Simulation summary

Within HSE06, a (1 0 0)-oriented surface of BaAl2Te4 (space group I422, No. 97) (16.9 Å film) is found to have a calculated minimum direct energy gap of 2.412 eV.
Within PBEsol, a neutral missing tellurium atom (site 4 of 4) in PtPdTe2Se2 (space group P3m1, No. 156) (36-atom cell, from the pure elements) is found to have a formation energy of 1.24 eV.